First-principles data

compound  space group  theory  result
LiVSe2  P6_3/mmc  HSE  calculated least direct gap 1.67 eV
Ag2NiO3  Cm  HSE  calculated least direct gap 1.10 eV
AuGaO2  R-3m  HSE  calculated least direct gap 2.92 eV; calculated band gap with spin-orbit coupling 0.97 eV
Cd2ZnBe7Te10  P-4m2  HSE  calculated least direct gap 2.30 eV
NH4In4IBr4  P-4  r2SCAN+rVV10  calculated least direct gap 1.91 eV
double perovskite Ca2MgIrO6  -  HSE  calculated least direct gap 1.84 eV
Ce3N4  I-43d  HSE  calculated least direct gap 2.56 eV; density 7.96 g/cm³; energy above competing phases 96 meV/atom
K4Mg3ZnAs4  P-42m  HSE  calculated least direct gap 1.75 eV
WMoTe2Se2  P-6m2  HSE06+D3  calculated least direct gap 1.35 eV; density 9.20 g/cm³; energy above competing phases 29 meV/atom
CuSbTeS  Pnma  HSE  calculated least direct gap 1.02 eV; calculated band gap with spin-orbit coupling 0.78 eV; density 5.74 g/cm³; energy above competing phases 34 meV/atom
CuZr2N3  R-3m  r2SCANh  calculated least direct gap 2.38 eV; density 6.05 g/cm³; energy above competing phases 25 meV/atom
Y2Pt2O7  Pnma  HSE  calculated least direct gap 3.12 eV; density 8.65 g/cm³; energy above competing phases 68 meV/atom
Ag2Hg2AsI2Br  P-4m2  HSE  calculated least direct gap 1.09 eV; calculated band gap with spin-orbit coupling 0.96 eV
TaBO4  I41/a  HSE  calculated least direct gap 4.91 eV
Cu4Ge3O8  R-3m  HSE  calculated least direct gap 2.03 eV
SrCa2PbTe4  P4/mmm  HSE  calculated least direct gap 1.71 eV
glaserite-type Cs3NaMo2O8  -  HSE  calculated least direct gap 6.11 eV
Sn3TeSe2  Pnma  r2SCAN+rVV10  calculated least direct gap 0.62 eV
stannite Cu2CdSiTe4  I-42m  HSE  calculated least direct gap 1.33 eV
Al3O3(PO4)  P31m  HSE  calculated least direct gap 7.15 eV
Hg2PoTe  P2/m  r2SCAN+rVV10  calculated least direct gap 0.36 eV
PbCdTe2  P-421m  HSE  calculated least direct gap 0.64 eV
Sb4Se5S  R3m  HSE  calculated least direct gap 0.45 eV
Ba2YAlO5  P2_1/m  HSE  calculated least direct gap 5.11 eV